DFT results

formula; symmetry; system; theory; remark; result
CuAl2-type chromium diantimonide; -; neutral Sb-on-Cr antisite defect, in the chromium-rich limit, using a cell of 24 atoms; DFT-PBE; -; formation energy E_f 1.36 eV
tantalum tungsten molybdenum phosphide TaWMoP₃; Cm, No. 8; P-site C (next to 1 Mo, 3 Ta and 2 W), x_C = 11.1%; vdW-DF-C09; -; N(E) within ~0.4 eV of EF 0.406 states/eV per atom
Hf₂ZrS₂Se₂Te₂; C2, No. 5; -; r²SCAN+rVV10; doubtful: it includes the strain energy of another functional's geometry; enthalpy of mixing ΔH_mix from the C2 end members Hf₃S₂Se₂Te₂ and Zr₃S₂Se₂Te₂ 0.546 meV per atom
Al₅InP₃As₃; P1, No. 1; -; PET-OMAD-S (machine-learned potential); -; ΔEf -0.44 eV/atom
RbO₃Cl; R3m, No. 160; neutral Rb vacancy, 35 atoms per supercell; DFT-PBE; -; "avg. 1NN radial relaxation around the defect (+ outward, − inward) 0.223 Å; maximum atomic displacement in the host lattice 0.288 Å"
yttrium scandium chloride YScCl₆; R3, No. 146; freestanding sheet, 2 ML; DFT (LDA); -; calculated smallest valence-to-conduction band gap at the same k-point 3.983 eV
titanium tantalum silicide TiTaSi₄; C2/m, No. 12; (110) surface plane, film 3.4 angstroms in thickness; DFT-r2SCAN; -; work function 3.92 eV
B2 NiMn; -; -; DFT-r2SCAN; -; magnetic moment per atom 2.36 μB per atom
CsHClF; Ima2; (010) surface, 3.4 Å film; DFT-PBEsol; -; "slab thickness between the outermost nuclei 2.403 Å; minimum distance between any two atoms 1.036 Å"
Sc2InY2N5; Immm; (010) surface, 4.7 Å film; revTPSS; -; E_vac − E_VBM 3.49 eV
tantalum tetratelluride(110) surface; P4/mcc, No. 124; film 13.8 angstroms in thickness; DFT-r2SCAN; -; specific surface energy 0.20 J m-2
zirconium rhenium silicide ZrReSi; P6̄2m, No. 189; (101̄0) surface plane, film 12.0 angstroms in thickness; DFT-PBEsol; -; specific surface energy 3.01 J m-2